At the r²SCAN+rVV10 level, orthorhombic YbSO4 (No. 63) shows a density of 5.86 g/cm³, an energy above competing phases of 62 meV/atom and a cohesive energy of 5.14 eV/atom.